Within SevenNet-l3i5 (machine-learned potential), IrFeTi2 (space group P4/mmm) is found to have a compression modulus of 214 GPa. Within PET-OMAD-S (machine-learned potential), Al2STe2 (space group Imm2) is found to have a lowest optical phonon frequency at Γ (imaginary shown as negative) of 72.74 1/cm. A15 IrTi3 (space group Pm-3n) (ε = +2.25% along [110], all other strain components zero) was studied in DFT-r2SCAN, where its E_strain equals 3.684 meV per atom and its uniaxial stress (+ tensile, − compressive) equals 3.715 GPa. Within DFT-r2SCAN, AuMo3 (space group Pm-3n) is found to have an average volume per atom of 15.9 Å3/atom. Within DFT-HSE06, In2Ga2PSb3 (space group P3m1) (-2.4% biaxial strain in the (0001) plane) is found to have a theoretical energy gap of 0.00 eV. Hf4Ru3Co (space group Pmmm) was studied in PET-OMat-S (machine-learned potential), where its lowest optical phonon frequency at Γ (imaginary shown as negative) equals 73.59 1/cm. Within DFT-PBEsol, Mn4WHf (space group P-3m1) is found to have a formation energy from the elements of -0.19 eV atom⁻¹. Within DFT-r2SCAN, TaNb2W4Mo (space group R-3m) is found to have a formation energy from the elements of -0.06 eV atom⁻¹. Within MACE-MPA-0 (machine-learned potential), NiPt4Mn3 (space group Cmmm) is found to have an average volume per atom of 14.6 Å3/atom. Ag2Mg2Sr (space group I4/mmm) was studied in MS-PBEl, where its N(E) within ~0.2 eV of E_F equals 0.513 states/eV per atom. Within DFT-PBEsol, SnIn6Sr2 (space group P-3m1) is found to have a formation energy from the elements of -0.35 eV atom⁻¹. Sn2Ge5Se3Te4 (space group Cm) was studied in SevenNet-l3i5 (machine-learned potential), where its average volume per atom equals 28.5 Å3/atom. VCu2Ge (space group I4/mmm) was studied in DFT (LDA), where its N(E) within ~0.2 eV of E_F equals 0.816 states/eV per atom and its mean Fermi speed equals 3.362 10⁵ m/s. Hf2TaC2 (space group R-3m) was studied in optPBE-vdW, where its N(E) within ~0.2 eV of E_F equals 0.705 states/eV per atom. Within DFT-r2SCAN, WLi6 (space group Fm-3m) (remark: doubtful: a missing or small moment may come from starting with too little spin, or none) is found to have a formation energy from the elements of 0.84 eV atom⁻¹. Within r2SCAN-L, Hf2Mg2SbAs (space group Cmcm) (-0.5% (001) biaxial strain) is found to have a N(E) within ~0.4 eV of E_F of 0.427 states/eV per atom.